LaCoGa₅ (P4/mmm)
functional: DFT-PBEsol
remark: without LO-TO splitting
highest-frequency Γ mode without LO–TO splitting: 231 cm⁻¹